hydroxylated α-cristobalite SiO2(101) (single silanols, 4.9 OH/nm²), reaction O-SnBr3* + H2O → O-SnBr2(OH)* + HBr (co-reactant's ligand exchange; following O-H* + SnBr4 → O-SnBr3* + HBr; the grafted Sn is bonded to one O of the surface), 1.63 nm² cell by HSE06-D3(BJ)//r2SCAN+rVV10 (remark: not checked against measurements) -> E(pre-reaction complex) − E(surface) − E(gas-phase reactant) -0.89 eV, final-state energy with the by-product desorbed, referenced to the isolated reactants 0.65 eV, relative energy of the adsorbed product state before desorption (separated reactants = 0) 0.15 eV, desorption energy of the gaseous byproduct 0.50 eV